Computed values

Calculations on K3Cu2PdF9 (space group P4/mmm) with DFT-r2SCAN yield an electron density of states mass of 3.8 m_e, an effective density of conduction states at 300 K of 1.9e+20 per cm³, a distance to the next conduction band of its spin of 0.24 eV, a hole mass of 1.5 m_e, a hole density of states mass of 3.7 m_e and an effective density of valence states at 300 K of 1.8e+20 per cm³.